Within HSE, an InCuNi₂(100) slab in I-4m2, No. 119 (slab thickness = 7.5 Å) is found to have a calculated electronic band gap of 0.0 eV. Within GGA-PBEsol, a slab model of the (110) surface of RhW (roughly 8 Å in thickness, a {100} face of the cubic parent, outermost rhodium substituted with iridium) is found to have a workfunction of 5.0 eV. Within r2SCAN+SOC, a neutral Rh-on-Si antisite (Rh_Si) in Rh₄YSi₂ in P4₂/mnm, No. 136 (supercell of 28 atoms) is found to have a density of states within about 0.4 eV of the Fermi energy of 0.649 states/eV per atom. Within r²SCAN, S at the N position (S_N) in PdBa₆N in R-3, No. 148 (site fraction 1/4) is found to have a unit cell dimension a of 7.629 Å, a length of lattice vector c of 21.96 Å, an average bond length at the dopant site (6 nearest neighbors) of 3.164 Å and a relative change in mean atomic volume of 3.553 %.